DFT results

rev-vdW-DF2 predicts that the reaction Ir(acac)(CO)2* → Ir(CO)2* + acac* on Ir(111) precovered with 2.5 acac per nm² (1.61 nm² cell, acac: acetylacetonate) (remark: DFT didn't follow the whole path) has a Ir-O distance in the transition state (breaking bond) of 2.12 Å, a magnitude of the transition state's imaginary frequency (rigid slab) of 76 cm-1, a net Bader charge on the adsorbate in the transition state of -0.88 e and a zero-point correction to the forward barrier of -0.05 eV.

r2SCAN molecular dynamics predicts that the recoil ejection of O from the surface of (101) face of low-cristobalite SiO2 carrying 4.9 F atoms per nm² (kick 50° from the outward normal at a random open azimuth to the O atom, which has 2 O-Si bonds to the surface and lies 1.42 Å below the highest atom, 1.63 nm² cell at 0 K, one trajectory after a recoil of 14.05 eV) has a magnetic moment within the O's atomic spheres (at 136.83 fs) of 1.57 μB and a magnetic moment within the O's atomic spheres (at 163.83 fs) of 1.57 μB.

PBEsol ΔSCF on r2SCAN geometries predicts that an Al–O defect pair (Al_Ga–O_i) in β-Ga2O3 in C2/m (charge 0, on the Ga site with 6 O at 1.94 to 2.07 Å and the O site with 3 Ga at 1.84 to 1.94 Å, atom: Al with 6 O at 1.84 to 2.02 Å, part of the defect) (remark: such values missed their lab check, which had only other elements) has a core-level Al 2p binding-energy shift (relative to Al on Ga's site at charge 0) of 0.00 eV.

r2SCAN with semicore states predicts that an O atom (bonded to 2 In and 1 Ga at 1.85 to 2.25 Å) in amorphous In-Ga oxide (In:Ga = 1:1) (defect-free, quenched sample 1) (remark: such values missed their lab check; a learned potential made the glass) has a quadrupole coupling C_Q of ¹⁷O of -5.16 MHz.

HISS predicts that a Ga dangling-bond centre with two As and one O neighbours near the interface of Al2O3 and cation-terminated In0.5Ga0.5As(001) (0.5 Å into the In0.5Ga0.5As from interface 2, the lower cation-terminated (001) face of In0.5Ga0.5As against Al2O3, total charge 0, reaction: Ga• + HCl → Ga-Cl + H) (remark: one path at one site in one model; the dangling bond's spin starts on another atom; the released atom ends up bonded, not free; the products have a lower arrangement; not checked against measurements) has a reverse barrier of 1.40 eV and a reaction energy (final less initial state) of -1.23 eV.

rev-vdW-DF2 predicts that the reaction PO* → O* + P* on Ru/Si-terminated CsCl-type RuSi(110) (remark: this method missed its lab check) has an activation barrier from the adsorbed reactant of 0.89 eV.

HSE06 on r2SCAN+rVV10 geometries gives free-standing α-Al2O3 in the corundum structure (R-3c, (01-12) slab, thickness = 3 cation layers) (bare slab, Miller indices for a 4.8 × 4.8 × 13.0 Å cell) (remark: not checked against measurements; the k-mesh can miss a band edge) an electron affinity (from the bulk band edge, face with the higher vacuum level) of 1.53 eV and an electron affinity (from the bulk band edge, face with the lower vacuum level) of -0.39 eV.

r2SCAN on PBEsol geometries predicts that a random distribution of interstitial nitrogen in RhAl in Pm-3m (defect-to-lattice-site ratio 2.8:100) has a rough share of the projected density of states at the Fermi level (on Rh) of 94 %, a rough share of the projected density of states at the Fermi level (on Al) of 4 % and a rough share of the projected density of states at the Fermi level (on N) of 2 %.